Simulation summary

Task: estimate the r2SCAN result for Cd3Mg3S4Se2 (C2/m, monoclinic) (remark: doubtful).
Answer: hole mass (harmonic mean over directions) 0.658 m_e

Q: What does vdW-DF-C09 give for wolframite-type ScTaO4 (P2/c, monoclinic) (uniaxial strain ε = -1.2% along [010])?
A: The hole mass (harmonic mean over directions) is 2.815 m_e.

Q: What does r2SCAN give for RaAs2O6 (P-31m, trigonal) (uniaxial strain ε = +2.4% along [1-100]) (remark: doubtful)?
A: The hole mass (harmonic mean over directions) is 2.297 m_e.

Q: What does HLE16 give for Lu6TeO12 (R-3, rhombohedral)?
A: The hole mass (harmonic mean over directions) is 2.581 m_e.

Q: What does EV93 give for CsMg3CdP3 (Pmm2, orthorhombic) (cell parameters taken from CsMg3CdAs3)?
A: The hole mass (harmonic mean over directions) is 1.360 m_e.

Task: estimate the PBEsol result for AlScGe2O7 (C2).
Answer: hole mass (harmonic mean over directions) 3.538 m_e, shear modulus (Hill average) 47.35 GPa, Young's modulus (Hill average) 128.8 GPa, Poisson's ratio (Hill average) 0.360 and longitudinal speed of sound in a polycrystal 7.030 km/s

Task: estimate the HSE06 result for Li2HgGeS3Se (Cm, monoclinic) (remark: doubtful).
Answer: hole mass (harmonic mean over directions) 0.639 m_e

Q: What does TASK give for KSrSb (P4/nmm) (remark: doubtful)?
A: The hole mass (harmonic mean over directions) is 1.411 m_e.

Q: What does r2SCAN give for Cu2AlBS4 (Aem2, orthorhombic) (remark: doubtful)?
A: The hole mass (harmonic mean over directions) is 0.853 m_e.

Task: estimate the rev-vdW-DF2+SOC result for MgZrCoIn (F-43m) (on the lattice of MgZrIrIn).
Answer: hole mass (harmonic mean over directions) 1.124 m_e

Task: estimate the LDA result for Mg4Zn3O7 (R-3m, rhombohedral) ((0001) plane strained biaxially by -1%).
Answer: hole mass (harmonic mean over directions) 1.147 m_e

Q: What does non-SCC DFTB+LJ (tight binding) give for C24H16 (P21, monoclinic) (8 GPa)?
A: The hole mass (harmonic mean over directions) is 4.160 m_e.

Task: estimate the MS-B86bl result for Ba3ZnAs2O (P4/mmm, tetragonal).
Answer: hole mass (harmonic mean over directions) 0.355 m_e

Q: What does LDA give for InF3 (R-3c, rhombohedral) ((0001) biaxial strain, ε_∥ = -3%, ε_⊥ = 0) (remark: doubtful)?
A: The hole mass (harmonic mean over directions) is 5.142 m_e.

Task: estimate the PBEsol result for coesite (SiO2) (C2/c, monoclinic).
Answer: hole mass (harmonic mean over directions) 3.560 m_e and median energy of the optical transitions 12.82 eV

Task: estimate the r2SCAN result for Pb4SSe2Te (R3m, rhombohedral) (remark: doubtful).
Answer: hole mass (harmonic mean over directions) 0.143 m_e

Task: estimate the r2SCAN result for GaAl6NAs6 (Cm, monoclinic) (uniaxial strain ε = +2.4% along [100]).
Answer: hole mass (harmonic mean over directions) 0.358 m_e, energy relative to the unstrained cell 3.209 meV/atom and uniaxial stress, positive in tension 2.138 GPa

Q: What does vdW-DF-C09 give for LaLuO3 (P3m1) (-0.8% biaxial strain in the (11-20) plane)?
A: The hole mass (harmonic mean over directions) is 1.082 m_e.

Task: estimate the vdW-DF-cx result for LaYAl2O6 (P4/mmm, tetragonal) (remark: doubtful).
Answer: hole mass (harmonic mean over directions) 0.850 m_e

Task: estimate the LDA result for chalcopyrite ZnSiP2 (I-42d, tetragonal) ((001) biaxial strain, ε_∥ = +1.6%, ε_⊥ = 0).
Answer: hole mass (harmonic mean over directions) 0.257 m_e
Experiment gives unstrained ZnSiP2 (I-42d) a hole mass of 0.4 m_e (300 K, Hall effect).

Task: estimate the r2SCAN result for Ag4ZrTe4 (I-42m).
Answer: hole mass (harmonic mean over directions) 0.814 m_e

Task: estimate the HSE06+D3(BJ) result for C4H8N10O8 (P-1, triclinic) ((010) plane strained biaxially by -0.8%) (remark: doubtful).
Answer: hole mass (harmonic mean over directions) 5.857 m_e

Q: What does r2SCAN give for CsAuHgS2 (Cmme, orthorhombic) (remark: doubtful)?
A: The hole mass (harmonic mean over directions) is 0.863 m_e.

Task: estimate the LMBJ result for CaMg5As4 (P-3m1, trigonal) ((0001) biaxial strain, ε_∥ = +2%, ε_⊥ = 0).
Answer: hole mass (harmonic mean over directions) 0.294 m_e

Task: estimate the EV93 result for Ca3In2O5Se (P4/mmm, tetragonal) (remark: doubtful).
Answer: hole mass (harmonic mean over directions) 1.002 m_e

Task: estimate the r2SCAN+D3(BJ) result for C8H12P4 (P-1, triclinic) (remark: doubtful).
Answer: hole mass (harmonic mean over directions) 1.283 m_e

Q: What does r2SCAN give for CsSrH3 (Pm-3m) (on the lattice of CsCaH3)?
A: The hole mass (harmonic mean over directions) is 0.673 m_e.

Task: estimate the PBEsol result for RuAsSe (P21/c) (on the lattice of FeAsSe).
Answer: hole mass (harmonic mean over directions) 0.720 m_e

Task: estimate the TASK result for eriochalcite (H4CuO2Cl2) (5 GPa) (remark: doubtful).
Answer: hole mass (harmonic mean over directions) 3.065 m_e

Q: What does rev-vdW-DF2 give for CuInBr4 (C2/m, monoclinic) (remark: doubtful: the gap is so narrow that the bands may be inverted)?
A: The hole mass (harmonic mean over directions) is 1.932 m_e.

Q: What does revTPSS give for PbGaBO4 (Pnma)?
A: The hole mass (harmonic mean over directions) is 3.003 m_e.

Task: estimate the r2SCAN+D3(BJ) result for GaS (Cmcm, orthorhombic).
Answer: hole mass (harmonic mean over directions) 0.482 m_e